DFT results

compound & system & functional & remark & lg(k$_{rev}$/s⁻¹) at 300 °C, site-normalised, unit coverages \\
\hline
decomposition of surface-bound SiHCl$_3$ to surface-bound SiHCl$_2$ and Cl on Si-terminated Mo$_3$Si(110) bearing an Cl precoverage of 8.9 per nm² & 1.35 nm² cell & harmonic transition-state theory on RPBE//rev-vdW-DF2 & the layer rearranges into a higher form than its reference, and a lower one may exist; the saddle has no imaginary mode on a rigid slab; the surface itself rearranges; DFT didn't follow the whole path; the saddle is mainly another motion than the bond's breaking & 4.5 \\